Calculated properties

According to DFT-r2SCAN, sodium tellurate (Pbam, No. 55) (remark: without LO-TO splitting) has a top zone-centre optical mode of 799 cm-1.

At the G₀W₀@r2SCAN level, Ca4TiN4 (P-1) (start: r²SCAN) shows a G0W0-corrected r2SCAN minimum direct band gap of 2.75 eV and a direct QP gap minus fundamental QP gap (G_0W_0 from r2SCAN) of 0.14 eV.